Simulation summary

The Mg_Ru-O_i pair in Ru (No. 194) (96-site supercell) was studied in r2SCAN (remark: not checked against measurements), where its Eb of the most stable configuration found (Eb > 0 for attraction) equals 1.118 eV.
The Al-P complex formed by replacing two Mo atoms with one Al and one P in Mo (No. 229) (108-site supercell, 2.90 Å apart, on lattice sites 2.73 Å apart, sharing no host neighbours) was studied in RPBE on rescaled r2SCAN geometries (remark: the same calculation in r2SCAN missed its lab check on indium's pairs in Cu and Ag), where its pair binding energy (positive when binding is favorable) equals -0.376 eV.
The C_Ni–H_i pair (with C off-center) in nickel silicide (NiSi) (No. 62) (MnP type structure, 96-site supercell, 2.71 Å apart, sharing 1 host neighbour, C beside 4 Si and 1 Ni, H beside 3 Ni and 2 Si) was studied in RPBE on rescaled r2SCAN geometries (remark: not checked against measurements; may include binding to the vacancy beside C; the interaction reaches far, so further shells and periodic images may matter), where its pair binding energy (positive when binding is favorable) equals 0.063 eV.
one S atom on free-standing graphene with a four-atom hole (one C and its three neighbours) was studied in r2SCAN+rVV10 (remark: barely checked against measurements), where its Eb (most stable site, vs. free atom, positive when bound) equals 5.06 eV and its deepest-site energy referenced to an adatom on the defect-free sheet equals -4.49 eV.
a lone Re atom on free-standing trigonal-prismatic (1H) monolayer MoS2 with two O replacing the stacked S pair of one column was studied in RPBE on r2SCAN+rVV10 geometries (remark: the same calculation in r2SCAN+rVV10 missed its lab check), where its Eb at the lowest-energy site, relative to the free atom (positive = bound) equals 2.48 eV, its energy at the top of the pass-through barrier, relative to the atom far from the sheet equals 0.77 eV, its energy relative to an adatom on the pristine sheet at its deepest site equals -1.51 eV and its energy relative to an adatom on the pristine sheet at the transition state for passing through equals 1.74 eV.
Within HSE06-D3(BJ) on r2SCAN+rVV10 geometries, one Br atom on free-standing graphene with a four-atom hole (one C and its three neighbours) (remark: barely checked against measurements) is found to have an Eb (most stable site, vs. free atom, positive when bound) of 1.32 eV, an energy relative to ½ Br2, at its deepest site of -0.17 eV and a deepest-site energy referenced to an adatom on the defect-free sheet of -0.74 eV.
Within r2SCAN+rVV10, single Cr atom on suspended pristine single-layer 1H-WSe2, 6% biaxial tension applied (remark: this method missed its lab check) is found to have an Eb at the lowest-energy site, relative to the free atom (positive = bound) of 1.80 eV and an energy at the most stable site relative to bulk Cr of 1.95 eV.
The Si-Ti complex formed by replacing two Cu atoms with one Si and one Ti in Cu (No. 225) (108-site supercell, 4.43 Å apart, on lattice sites 4.37 Å apart, sharing 2 host neighbours) was studied in r2SCAN (remark: this method missed its lab check on indium's pairs in Cu and Ag), where its pair binding energy (positive when binding is favorable) equals 0.005 eV.
Hf single atom on a free-standing 1H-WSe2 monolayer with a single O-for-Se substitution in the top Se layer was studied in RPBE on r2SCAN+rVV10 geometries (remark: the same calculation in r2SCAN+rVV10 missed its lab check; a lower state that displaces an atom of the sheet isn't counted), where its Eb at the lowest-energy site, relative to the free atom (positive = bound) equals 2.67 eV and its energy relative to an adatom on the pristine sheet at its deepest site equals -1.69 eV.
Within RPBE on rescaled r2SCAN geometries, the Mn-N pair (Mn on Co's site and interstitial N) in Co (Fm-3m) (108-site supercell) (remark: not checked against measurements; the functionals find different magnetic states) is found to have an Eb of the most stable configuration found (Eb > 0 for attraction) of 0.240 eV.
Within RPBE on r2SCAN+rVV10 geometries, one Sr atom on free-standing monolayer 1T-HfSe2 with one Se vacancy in the upper face (remark: the same calculation in r2SCAN+rVV10 missed its lab check) is found to have an Eb at the lowest-energy site, relative to the free atom (positive = bound) of 2.53 eV and an energy relative to an adatom on the pristine sheet at its deepest site of 0.14 eV.
V single atom on a free-standing 1H-MoTe2 monolayer with a single O-for-Te substitution in the top Te layer was studied in RPBE on r2SCAN+rVV10 geometries (remark: the same calculation in r2SCAN+rVV10 missed its lab check), where its Eb at the lowest-energy site, relative to the free atom (positive = bound) equals 3.20 eV, its energy at the top of the pass-through barrier, relative to the atom far from the sheet equals -0.79 eV, its energy relative to an adatom on the pristine sheet at its deepest site equals -1.73 eV and its energy relative to an adatom on the pristine sheet at the transition state for passing through equals 0.68 eV.
Within rev-vdW-DF2 on r2SCAN+rVV10 geometries, one Ca atom on free-standing monolayer 1T-PtSe2 with one Se vacancy in the upper face (remark: the same calculation in r2SCAN+rVV10 missed its lab check) is found to have an Eb at the lowest-energy site, relative to the free atom (positive = bound) of 3.83 eV, an energy at the top of the pass-through barrier, relative to the atom far from the sheet of -1.95 eV, an energy relative to an adatom on the pristine sheet at its deepest site of -1.40 eV and an energy relative to an adatom on the pristine sheet at the transition state for passing through of 0.48 eV.
The Mn-O pair (Mn on Al's site and interstitial O) in RuAl (Pm-3m) (CsCl type structure, 108-site supercell, 3.38 Å apart, sharing no host neighbours, O beside 2 Al and 2 Ru) was studied in RPBE on rescaled r2SCAN geometries (remark: not checked against measurements; the lone Mn would take another site where the host is poor in Ru), where its pair binding energy (positive when binding is favorable) equals -0.069 eV.
single Se atom on free-standing 1L h-BN with a four-atom vacancy of one B plus its three first neighbours was studied in r2SCAN+rVV10 (remark: barely checked against measurements), where its Eb (most stable site, vs. free atom, positive when bound) equals 4.39 eV and its deepest-site energy referenced to an adatom on the defect-free sheet equals -3.94 eV.